## PbSn (F222), +1% biaxial strain in the (100) plane, other dimensions held
DFT-LDA results
density of states within about 0.2 eV of the Fermi level: 0.541 states/eV per atom

## SnMo₂TiSe₈ (C2/m), -1% uniaxial deformation along [001]
GGA-PBE results
calculated band gap: 0.00 eV

## β-quartz silica
GGA-PBEsol results
energy relative to the C2/c structure: -7.94 meV/atom

## HfZr₂O₆ (P3̄m1)
r²SCAN results
volume: 10.9 Å³ per atom